Computed values

Ti2ZnN MAX phase (uniaxially strained by +1.2% along [1-100]) was studied in HSE, where its calculated band-gap energy equals 0.00 eV.